At the r²SCAN level, CuF4K in I4/mcm, no. 140 shows a formation energy of -2.19 eV per atom.